DFT results

α-quartz SiO2(10-10) with a vicinal OH density of 7.6 per nm², band of the bend of OH bonded to Si (one mode per cell) at the reacting site before the step O-H* + SiMe3(NMe2) → O-SiMe3* + HNMe2, slab model with a cell area of 1.3 nm²; r2SCAN+rVV10 (remark: not checked against measurements); infrared intensity I_⊥ (per cell, field perpendicular to the surface plane): 16 km/mol
antipolar orthorhombic (Pbca) Hf0.5Zr0.5O2 with Lu on 6.25% of the cation sites and compensating vacancies on 1.56% of the O sites, clamped to the polar phase's (001) plane at 0% biaxial strain, in its own lowest orientation, one quasi-random Hf15Zr15Lu2O63 cell; DFT-LDA (remark: not checked against measurements); ΔE relative to the polar Pca2_1 film: -11.2 meV per formula unit
Cl replacing a dangling-bond O with a single Al back bond near the interface between amorphous Al2O3 and monolayer WSe2, 1.2 Å into the a-Al2O3 from interface 2; HSE06+D3(BJ) (remark: one site in one model); total spin moment in charge state 0: 0.00 Bohr magnetons; nearest-neighbor distance of the Cl atom, to Al, charge state 0: 2.130 angstrom; IAO-based partial atomic charge on Cl at total charge 0: -0.32 e
amorphous 1:1:4 indium-gallium-zinc oxide, O atom (neighbours Zn at 1.94 Å (which has 4 O), Ga at 1.99 Å (4 O), Zn at 2.09 Å (4 O), In at 2.16 Å (5 O); 2.35 Å from the defect) at an O vacancy holding one H (charge +1; as H on metal; the missing O was bonded to 2 Ga and 2 Zn; nearest metals Ga at 1.8 Å, Ga at 1.9 Å, Zn at 2.5 Å, Zn at 2.7 Å and Zn at 3.3 Å); r²SCAN (remark: not checked against measurements; a learned potential made the glass; includes a lasting rearrangement of the glass; without the cell's charged background, about 0.2 eV higher per unit of positive charge; with the core hole its sign may differ); initial-state O 1s core-level shift (CLS) from the mean O binding energy in the defect-free film: 0.62 eV; change in the atom's initial-state O 1s binding energy on introducing the defect: 0.70 eV
Si2Cl6 adsorbed on Si-terminated tetragonal MoSi2(112) precovered with 4.8 Br per nm², 1.24 nm² cell; optB88-vdW//rev-vdW-DF2 (remark: the same calculation in rev-vdW-DF2 missed its lab check on clean surfaces); surface binding energy of the adsorbate, E_b (negative if bound): -0.55 eV; weakening of adsorption relative to the clean surface (positive if weaker): 0.19 eV
amorphous 2:3:1 indium-gallium-zinc oxide, O atom (bonded to 2 In and 1 Ga at 1.80 to 2.14 Å), pristine structure from quench run 6; r²SCAN (remark: such values missed their lab check; a learned potential made the glass); ¹⁷O C_Q: 4.90 MHz; quadrupolar asymmetry parameter η_Q: 0.14
beta-Ga2O3 (space group C2/m), Sr on Ga's site, on the Ga site with 6 O neighbours at a mean 2.00 Å, net spin 2 μB at charge +1 and 1 μB at charge 0, in a metastable form at charge 0; DD-r2SCAN (remark: the same atoms are lower as another defect; such values missed their lab check); vertical emission energy for radiative electron capture at charge state +1: 2.79 eV; optical ionization energy (vertical) for electron detrapping from charge 0: 5.39 eV
isolated Mg atom adsorbed at the B-type ledge of Pd(111) (triangular microfacet geometry); transition-state theory on PBEsol (remark: the same calculation in r2SCAN+rVV10 missed its lab check on barriers; the program warned about an electronic state); per-path rate constant for interlayer hopping down the step at 25 °C: 38 s⁻¹; per-path rate constant for interlayer hopping down the step at 100 °C: 5900 s⁻¹; per-path rate constant for interlayer hopping down the step at 250 °C: 1.9e+06 s⁻¹; per-path rate constant for interlayer hopping down the step at 400 °C: 4.7e+07 s⁻¹
corundum (aluminum(III) oxide), W_Al center, net spin moment: 0 μB for charge +3, 1 μB for charge +2; HISS (remark: a lower state was found); ΔQ in the one-dimensional configuration coordinate diagram (+3/+2): 1.23 amu^½ Å; ΔR_max between charge states +3 and +2: 0.11 angstrom
ferroelectric o-phase (Pca21) Hf0.5Zr0.5O2 (001) layer between two grounded Ti-terminated TiN (111) contacts, 8 cation planes thick, ordered alloy, rock-salt TiN strained to fit the film, single domain, polarization counted from cubic fluorite, with Ga in place of all the outermost cations and 1/2 O removed for each outermost cation at its top interface, polarized away from the top interface; LDA on r2SCAN+rVV10 geometries (remark: not checked against measurements; an interface reacted; the film became distorted at an interface; the reference film became distorted at an interface); shift in the top-electrode electron injection barrier, referenced to the stoichiometric interface: 1.16 eV
outward migration of nitrogen at the Si-terminated (112) face of tetragonal WSi2, N overlayer of areal density 4.8 nm⁻² (4 atoms per cell), most weakly held atom rising from its optimal site 2.15 to 4.3 Å beneath the surface to its optimal site no more than 2.15 Å beneath it, remainder left adsorbed; BEEF-vdW + harmonic transition-state theory on rescaled rev-vdW-DF2 geometries and vibrations (remark: not checked against measurements); log₁₀[k(200 °C)/s⁻¹]: 6.9; log₁₀[k(300 °C)/s⁻¹]: 8.0; log₁₀[k(400 °C)/s⁻¹]: 8.8
non-crystalline In-Ga oxide of metal composition In:Ga = 1:2, Ga atom (bonded to 4 O; 3.42 Å from the defect) at interstitial H (charge -1; as H on metal; nearest metals In at 1.8 Å, In at 1.9 Å, Ga at 2.6 Å, Ga at 3.0 Å and Ga at 3.1 Å); r²SCAN (remark: such values missed their lab check; a learned potential made the glass; usually not the lowest form at this charge; includes a lasting rearrangement of the glass); ⁷¹Ga C_Q: 19.7 MHz; quadrupolar asymmetry parameter η_Q: 0.26
amorphous indium aluminum zinc oxide (In:Al:Zn = 3:1:2 in atomic ratio) with interstitial hydrogen, 154-atom cell, configuration 1; r2SCAN + transition-state theory (remark: a learned potential made the glass; not checked against measurements); D_H/D_D at 100 °C: 1.5; D_H/D_D at 200 °C: 1.4; D_H/D_D at 300 °C: 1.4; D_H/D_D at 400 °C: 1.4
TaN(0001) (θ phase), NH-terminated with every next-layer N site filled by NH, reaction N-H* + SiMe3(NMe2) → N-SiMe3* + HNMe2 (first ligand exchange), 0.89 nm² simulation cell; r2SCAN+rVV10 (remark: its electronic state is in doubt); R(H-N) in the transition-state geometry, new bond: 1.03 angstrom; R(Si-N) in the transition-state geometry, new bond: 2.32 angstrom; R(N-H) in the transition-state geometry, bond broken: 2.23 angstrom; R(Si-N) in the transition-state geometry, bond broken: 1.99 angstrom; minimum possible magnitude of the imaginary frequency at the saddle point: 116 1/cm
m-hafnium(IV) oxide, nearest-neighbor S_O–Zr_Hf pair, charge -1, spin 1/2, on the O site with 3 Hf at a mean 2.08 Å, about C1 symmetry, nucleus: Hf with 7 O at 2.05 to 2.25 Å, 3.3 Å from the atom with the most spin; r2SCAN on HSE06 geometries; local spin population from Voronoi analysis: 0.033 electrons
trimolybdenum silicide (Mo3Si) (space group Pm-3n), Ir_Si center; r²SCAN; Bader charge on Ir: -1.42 e; μ(Ir): 0 Bohr magnetons; relaxation volume: 3.7 Å3; shortest iridium-molybdenum distance: 2.76 angstrom